At the r²SCAN molecular dynamics level, the recoil ejection of S from the surface of GaAs(100)-(2×2), ending in As-S pairs (kick along the outward normal to the S atom, which has 2 S-Ga and 1 S-As bonds to the surface and lies 0.35 Å below the highest atom, 1.28 nm² cell at 0 K, one trajectory after a recoil of 7.263 eV) shows a restoring force on S at 93.7 fs of 0.46 eV/Å, a restoring force on S at 117.76 fs of 0.30 eV/Å and a restoring force on S at 142.9 fs of 0.20 eV/Å.